- gas-phase dissociative electron attachment e⁻ + Zr(OEt)2 → Zr(OEt)⁻ + OEt: B2GP-PLYP-D3(BJ)//ωB97X-D3(BJ) (remark: not checked against measurements; a ground state's spin is unsure; spin-contaminated; a structure keeps a stray imaginary mode) thermochemical reaction threshold ΔE(0 K) 4.74 eV